Computed values

| compound | method | result |
|---|---|---|
| Ni(pyz)2(SnF6) | r2SCAN-D4 geometry with van der Waals radii | largest free sphere diameter D_f 3.03 Å |
| [Cd(NbOF5)(pyrazine)2]_n (ε = −0.5%) | PBE-D4 | largest free sphere diameter D_f 4.28 Å; E_bind(CO2) 39.7 kJ mol⁻¹; E_bind(C2H2) 40.4 kJ mol⁻¹; magnitude of the Xe adsorption energy 36.7 kJ mol⁻¹ |
| Mg(NH2-pyz)(pyz)(SiF6) | The DFT code (rVV10) | largest free sphere diameter D_f 3.10 Å; E_bind(CO2) 50.6 kJ mol⁻¹; E_bind(C2H2) 60.3 kJ mol⁻¹; magnitude of the Xe adsorption energy 45.9 kJ mol⁻¹ |
| Ni(cyanogen)2GeF6 | PBE-D4 | largest free sphere diameter D_f 4.21 Å; E_bind(CO2) 51.8 kJ mol⁻¹; E_bind(C2H2) 52.5 kJ mol⁻¹ |